Computed values

## cadmium(II) fluoride (CdF2) (space group P42/mnm, #136), (1 1 0)-oriented surface, 14.5 Å slab
BEEF-vdW results
electron affinity: 5.7 eV
experimental value: CdF2 (fluorite, Fm-3m): electron affinity 4 eV (single crystal, photoemission yield)

## LiH2N, neutral H vacancy in a sheet, simulation box of 48 atoms
HSE06 results
electron affinity: 2.6 eV

## wolframite-type indium orthovanadate (0 0 1), 9.8 Å slab
PBEsol results
electron affinity: 5.1 eV

## chromium disulfide (CrS2) (space group R3m, #160), two-dimensional structure, number of layers: 1
HSE06+D3 results
electron affinity: 4.7 eV

## MgSc2MnO6 (space group R-3), (11-20) surface, 5.3 Å film
PBEsol results
electron affinity: 4.6 eV

## scheelite-type sodium rhenate(VII), (0 0 1)-oriented surface, 11.5 Å slab
r2SCAN results
electron affinity: 4.6 eV

## silicon(IV) sulfide (SiS2), (010)-oriented slab, thickness ≈ 12 Å, Se substituted for the outermost S
HSE06 results
electron affinity: 3.7 eV

## SnPbSSe (space group Pm, #6), two-dimensional structure, number of layers: 1
r2SCAN results
remark: doubtful
electron affinity: 4.0 eV

## AgMgP (1 1 0) (space group F-43m, #216), 10.7 Å slab
TASK results
electron affinity: 2.9 eV

## barium indium oxide (Ba2In2O5) (space group C2/m, #12), (0 0 1)-oriented surface, 11.9 Å slab
HSE06 results
electron affinity: 3.1 eV

## KNa2Sb (space group Fm-3m), (110) surface, 13.6 Å film
r2SCAN results
electron affinity: 2.5 eV
experimental value: KNa2Sb (cubic, Fm-3m): electron affinity 1 eV (p-type)

## SnPbMgSe3 (11-20) (space group P3m1, #156), 6.2 Å slab
LDA results
electron affinity: 4.2 eV